Calculated properties

| compound | symmetry | system | method | remark | result |
|---|---|---|---|---|---|
| trinickel silicide (Ni₃Si) | No. 221 | single-crystalline, (110) top surface, in-plane current with I ⟂ [001], specularity parameter p = 0 at all surfaces | r2SCAN + a Boltzmann size-effect model | not checked against measurements; its bulk resistivity comes from a calculation that missed its lab check | square-wire resistivity at 295 K (5 nm wide) 83.8 μΩ cm; square-wire resistivity at 295 K (10 nm wide) 60.3 μΩ cm; square-wire resistivity at 295 K (20 nm wide) 47.8 μΩ cm |
| Mo₃B₂ | No. 127 | single-crystalline, (100) top surface, in-plane current with I ⟂ [001], specularity parameter p = 0 at all surfaces | r2SCAN + a Boltzmann size-effect model | not checked against measurements; its bulk resistivity comes from a calculation that missed its lab check | square-wire resistivity at 295 K (5 nm wide) 35.3 μΩ cm; square-wire resistivity at 295 K (10 nm wide) 26.8 μΩ cm; square-wire resistivity at 295 K (20 nm wide) 22.7 μΩ cm |
| YNi₂Si₂ | No. 139 | Fuchs–Sondheimer p = 0, no grain-boundary scattering, averaged over orientations | r2SCAN + a Boltzmann size-effect model | not checked against measurements; its bulk resistivity comes from a calculation that missed its lab check | square-wire resistivity at 295 K (5 nm wide) 40.0 μΩ cm; square-wire resistivity at 295 K (10 nm wide) 28.9 μΩ cm; square-wire resistivity at 295 K (20 nm wide) 23.2 μΩ cm; square-wire resistivity at 295 K (50 nm wide) 19.9 μΩ cm |
| CaNi₂Si | No. 194 | single-crystalline, (101̄0) top surface, in-plane current with I ⟂ [1̄21̄0], specularity parameter p = 0 at all surfaces | r2SCAN + a Boltzmann size-effect model | not checked against measurements; its bulk resistivity comes from a calculation that missed its lab check | square-wire resistivity at 295 K (5 nm wide) 161 μΩ cm; square-wire resistivity at 295 K (10 nm wide) 98.2 μΩ cm; square-wire resistivity at 295 K (20 nm wide) 67.0 μΩ cm |
| Sc2RuIn | P4/mmm | (111) top surface, current along [1-10], single crystal with fully diffuse surfaces | r2SCAN + a Boltzmann size-effect model | not checked against measurements; its bulk resistivity comes from a calculation that missed its lab check | square-wire resistivity at 295 K (5 nm wide) 72.8 μΩ cm; square-wire resistivity at 295 K (10 nm wide) 45.1 μΩ cm; square-wire resistivity at 295 K (20 nm wide) 30.9 μΩ cm |
| Cu₃Sn | No. 194 | monocrystalline with (101̄1) top facet, current flow along [1̄21̄0], zero surface specularity | r2SCAN + a Boltzmann size-effect model | not checked against measurements; its bulk resistivity comes from a calculation that missed its lab check | square-wire resistivity at 295 K (5 nm wide) 23.2 μΩ cm; square-wire resistivity at 295 K (10 nm wide) 15.7 μΩ cm; square-wire resistivity at 295 K (20 nm wide) 11.7 μΩ cm |
| L10 TiGa | P4/mmm | (111) top surface, current in that plane and perpendicular to [1-10], single crystal with fully diffuse surfaces | r2SCAN + a Boltzmann size-effect model | not checked against measurements; its bulk resistivity comes from a calculation that missed its lab check | square-wire resistivity at 295 K (5 nm wide) 49.5 μΩ cm; square-wire resistivity at 295 K (10 nm wide) 35.8 μΩ cm; square-wire resistivity at 295 K (20 nm wide) 28.7 μΩ cm |
| AlB2-type MgB2 | P6/mmm | (10-10) top surface, current in that plane and perpendicular to [-12-10], single crystal with fully diffuse surfaces | r2SCAN + a Boltzmann size-effect model | not checked against measurements; its bulk resistivity comes from a calculation that missed its lab check | square-wire resistivity at 295 K (5 nm wide) 29.1 μΩ cm; square-wire resistivity at 295 K (10 nm wide) 17.7 μΩ cm; square-wire resistivity at 295 K (20 nm wide) 11.7 μΩ cm |
| LiAg₂Al | No. 225 | Fuchs–Sondheimer p = 0, no grain-boundary scattering, averaged over orientations | r2SCAN + a Boltzmann size-effect model | not checked against measurements; its bulk resistivity comes from a calculation that missed its lab check | square-wire resistivity at 295 K (5 nm wide) 21.7 μΩ cm; square-wire resistivity at 295 K (10 nm wide) 13.2 μΩ cm; square-wire resistivity at 295 K (20 nm wide) 8.87 μΩ cm; square-wire resistivity at 295 K (50 nm wide) 6.27 μΩ cm |
| Cu2ScAl | Fm-3m | (001) top surface, current along [110], single crystal with fully diffuse surfaces | r2SCAN + a Boltzmann size-effect model | not checked against measurements; its bulk resistivity comes from a calculation that missed its lab check | square-wire resistivity at 295 K (5 nm wide) 42.3 μΩ cm; square-wire resistivity at 295 K (10 nm wide) 27.2 μΩ cm; square-wire resistivity at 295 K (20 nm wide) 19.8 μΩ cm |
| B19 WIr | - | Fuchs–Sondheimer p = 0, no grain-boundary scattering, averaged over orientations | RPBE + a Boltzmann size-effect model | not checked against measurements; its bulk resistivity comes from a calculation that missed its lab check | square-wire resistivity at 295 K (5 nm wide) 28.4 μΩ cm; square-wire resistivity at 295 K (10 nm wide) 20.0 μΩ cm; square-wire resistivity at 295 K (20 nm wide) 15.8 μΩ cm; square-wire resistivity at 295 K (50 nm wide) 13.4 μΩ cm |
| ordered PtCd₀.₅Zn₀.₅ | No. 123 | Fuchs–Sondheimer p = 0, no grain-boundary scattering, averaged over orientations | RPBE + a Boltzmann size-effect model | not checked against measurements; its bulk resistivity comes from a calculation that missed its lab check | square-wire resistivity at 295 K (5 nm wide) 27.8 μΩ cm; square-wire resistivity at 295 K (10 nm wide) 16.1 μΩ cm; square-wire resistivity at 295 K (20 nm wide) 10.2 μΩ cm; square-wire resistivity at 295 K (50 nm wide) 6.49 μΩ cm |
| NiAs-type nickel bismuthide | No. 194 | Fuchs–Sondheimer p = 0, no grain-boundary scattering, averaged over orientations | r2SCAN + a Boltzmann size-effect model | not checked against measurements; its bulk resistivity comes from a calculation that missed its lab check | square-wire resistivity at 295 K (5 nm wide) 28.9 μΩ cm; square-wire resistivity at 295 K (10 nm wide) 19.5 μΩ cm; square-wire resistivity at 295 K (20 nm wide) 14.7 μΩ cm; square-wire resistivity at 295 K (50 nm wide) 11.9 μΩ cm |
| LaCu₂ | No. 191 | monocrystalline with (112̄0) top facet, current flow along [0001], zero surface specularity | r2SCAN + a Boltzmann size-effect model | not checked against measurements; its bulk resistivity comes from a calculation that missed its lab check | square-wire resistivity at 295 K (5 nm wide) 48.5 μΩ cm; square-wire resistivity at 295 K (10 nm wide) 38.1 μΩ cm; square-wire resistivity at 295 K (20 nm wide) 32.5 μΩ cm |
| Li2AgIn | F-43m | averaged over orientations, single crystal with fully diffuse surfaces | PBEsol + a Boltzmann size-effect model | not checked against measurements; its bulk resistivity comes from a calculation that missed its lab check | square-wire resistivity at 295 K (5 nm wide) 26.0 μΩ cm; square-wire resistivity at 295 K (10 nm wide) 16.7 μΩ cm; square-wire resistivity at 295 K (20 nm wide) 11.9 μΩ cm; square-wire resistivity at 295 K (50 nm wide) 9.16 μΩ cm |
| hcp ruthenium metal | - | Fuchs–Sondheimer p = 0, no grain-boundary scattering, averaged over orientations | RPBE + a Boltzmann size-effect model | not checked against measurements | square-wire resistivity at 295 K (5 nm wide) 17.0 μΩ cm; square-wire resistivity at 295 K (10 nm wide) 12.0 μΩ cm; square-wire resistivity at 295 K (20 nm wide) 9.46 μΩ cm; square-wire resistivity at 295 K (50 nm wide) 7.97 μΩ cm |
| YCo₂B₂ | No. 139 | monocrystalline with (100) top facet, current flow along [010], zero surface specularity | r2SCAN + a Boltzmann size-effect model | not checked against measurements; its bulk resistivity comes from a calculation that missed its lab check | square-wire resistivity at 295 K (5 nm wide) 53.9 μΩ cm; square-wire resistivity at 295 K (10 nm wide) 33.6 μΩ cm; square-wire resistivity at 295 K (20 nm wide) 23.4 μΩ cm |
| B2 rhodium aluminide | No. 221 | monocrystalline with (001) top facet, current flow along [100], zero surface specularity | r2SCAN + a Boltzmann size-effect model | not checked against measurements; its bulk resistivity comes from a calculation that missed its lab check | square-wire resistivity at 295 K (5 nm wide) 54.8 μΩ cm; square-wire resistivity at 295 K (10 nm wide) 30.1 μΩ cm; square-wire resistivity at 295 K (20 nm wide) 17.4 μΩ cm |
| MoPt2-type VNi₂ | - | monocrystalline with (010) top facet, current flow along [100], zero surface specularity | r2SCAN + a Boltzmann size-effect model | not checked against measurements; its bulk resistivity comes from a calculation that missed its lab check | square-wire resistivity at 295 K (5 nm wide) 15.7 μΩ cm; square-wire resistivity at 295 K (10 nm wide) 12.3 μΩ cm; square-wire resistivity at 295 K (20 nm wide) 10.7 μΩ cm |
| half-Heusler MgPtSb | No. 216 | single-crystalline, (001) top surface, in-plane current with I ⟂ [110], specularity parameter p = 0 at all surfaces | r2SCAN + a Boltzmann size-effect model | not checked against measurements; its bulk resistivity comes from a calculation that missed its lab check | square-wire resistivity at 295 K (5 nm wide) 36.1 μΩ cm; square-wire resistivity at 295 K (10 nm wide) 23.3 μΩ cm; square-wire resistivity at 295 K (20 nm wide) 17.0 μΩ cm |
| Os₂Al₃ | No. 139 | Fuchs–Sondheimer p = 0, no grain-boundary scattering, averaged over orientations | PBEsol + a Boltzmann size-effect model | not checked against measurements; its bulk resistivity comes from a calculation that missed its lab check | square-wire resistivity at 295 K (5 nm wide) 65.3 μΩ cm; square-wire resistivity at 295 K (10 nm wide) 42.9 μΩ cm; square-wire resistivity at 295 K (20 nm wide) 31.6 μΩ cm; square-wire resistivity at 295 K (50 nm wide) 25.0 μΩ cm |
| Au3In | Pmmn | averaged over orientations, single crystal with fully diffuse surfaces, with the a axis shorter than b | r2SCAN+SOC + a Boltzmann size-effect model | not checked against measurements; its bulk resistivity comes from a calculation that missed its lab check | square-wire resistivity at 295 K (5 nm wide) 34.0 μΩ cm; square-wire resistivity at 295 K (10 nm wide) 24.0 μΩ cm; square-wire resistivity at 295 K (20 nm wide) 18.9 μΩ cm; square-wire resistivity at 295 K (50 nm wide) 16.1 μΩ cm |
| Ru₂NbAl | No. 225 | Fuchs–Sondheimer p = 0, no grain-boundary scattering, averaged over orientations | PBEsol + a Boltzmann size-effect model | not checked against measurements; its bulk resistivity comes from a calculation that missed its lab check; it has a gap in HSE06, so may be no metal | square-wire resistivity at 295 K (5 nm wide) 198 μΩ cm; square-wire resistivity at 295 K (10 nm wide) 114 μΩ cm; square-wire resistivity at 295 K (20 nm wide) 70.4 μΩ cm; square-wire resistivity at 295 K (50 nm wide) 43.9 μΩ cm |
| ScPd | Pm-3m | (110) top surface, current in that plane and perpendicular to [001], single crystal with fully diffuse surfaces | r2SCAN + a Boltzmann size-effect model | not checked against measurements; its bulk resistivity comes from a calculation that missed its lab check | square-wire resistivity at 295 K (5 nm wide) 26.6 μΩ cm; square-wire resistivity at 295 K (10 nm wide) 18.1 μΩ cm; square-wire resistivity at 295 K (20 nm wide) 13.9 μΩ cm |